Computed values

Ga4AlP4Sb in Imm2 was studied in LDA (remark: doubtful), where its CBM effective mass equals 0.18 m_0. Sc2CuAgSe4 in I-42m, tetragonal was studied in r²SCAN, where its CBM effective mass equals 1.73 m_0. Within LDA, PbSrN2 in I-42d, tetragonal is found to have a CBM effective mass of 0.18 m_0. Within optB88-vdW, Mg3BN3 in P4/mmm, tetragonal (remark: doubtful: the gap is so narrow that the bands may be inverted) is found to have a CBM effective mass of 0.24 m_0. Within MVS, CdRuSrH6 in Cm, monoclinic (remark: doubtful) is found to have a CBM effective mass of 0.77 m_0. PbSrTeO6 in P312, trigonal was studied in HLE17, where its CBM effective mass equals 0.57 m_0. HgTlAlSeTe3 in P1 was studied in AM05 (remark: doubtful), where its CBM effective mass equals 0.20 m_0. Within GGA-PBEsol, GaKO2 in I-42d, tetragonal is found to have a CBM effective mass of 0.38 m_0. Within mTASK, Ga4InAgTe4Se4 in P-42m, tetragonal (remark: doubtful) is found to have a CBM effective mass of 0.20 m_0. SnIn2ZnO6 in R3, rhombohedral was studied in PBEsol+D3(BJ), where its CBM effective mass equals 0.17 m_0. K2Na2SSe in P4mm, tetragonal was studied in GGA-PBEsol, where its CBM effective mass equals 0.27 m_0. CdNaCsS2 in I-4m2, tetragonal was studied in GGA-PBEsol, where its CBM effective mass equals 0.24 m_0. Within GGA-PBEsol, CdMgSr4P2As2 in Pm, monoclinic is found to have a CBM effective mass of 0.26 m_0. ZnCd3Se3Te in Pm, monoclinic was studied in optB88-vdW, where its CBM effective mass equals 0.06 m_0. Within r2SCAN+D3(BJ)-ATM, Sr6S5Se in C2/m (remark: doubtful) is found to have a CBM effective mass of 0.41 m_0. Within r²SCAN, Ba2Bi2S5 in C2/m is found to have a CBM effective mass of 0.37 m_0. Zr2CN4 in P-3m1, trigonal was studied in vdW-DF, where its CBM effective mass equals 0.78 m_0. IrBa2H5 in I4mm, tetragonal was studied in HSE (remark: doubtful), where its CBM effective mass equals 0.85 m_0. Within TM, Ga2SiS in I-42d is found to have a CBM effective mass of 0.43 m_0. Within r²SCAN, Cd2SrBa3S6 in Cm, monoclinic is found to have a CBM effective mass of 0.32 m_0. Within r²SCAN, Ag2SrGeS3Se in P1, triclinic is found to have a CBM effective mass of 0.25 m_0. SnIn2CdO6 in R-3, rhombohedral was studied in LDA, where its CBM effective mass equals 0.19 m_0. Within HISS, ZnHgCd2S4 in P3m1, trigonal is found to have a CBM effective mass of 0.17 m_0. Within GGA-PBEsol, RhNaSe2 in R3m, rhombohedral is found to have a CBM effective mass of 0.24 m_0. Within mBEEF, AlAuSe2 in P2/c, monoclinic is found to have a CBM effective mass of 0.19 m_0. Tl2MgSe4 in R-3m, rhombohedral was studied in mTASK, where its CBM effective mass equals 0.12 m_0. Sr2BaH3O3Br3 in R3, rhombohedral was studied in r²SCAN, where its CBM effective mass equals 0.36 m_0. Within TPSS, Cd3GeI8 in R-3m, rhombohedral is found to have a CBM effective mass of 0.43 m_0. Within r²SCAN, Al5PAs4 in I-4m2, tetragonal (remark: doubtful) is found to have a CBM effective mass of 0.32 m_0. Within GGA-PBEsol, Cs4TlICl4 in I4/m (remark: doubtful) is found to have a CBM effective mass of 0.39 m_0. SrLuAgSe3 in Cmcm was studied in GGA-PBEsol, where its CBM effective mass equals 0.63 m_0. Within GGA-PBEsol, InSc3YN5 in Imm2, orthorhombic is found to have a CBM effective mass of 0.29 m_0.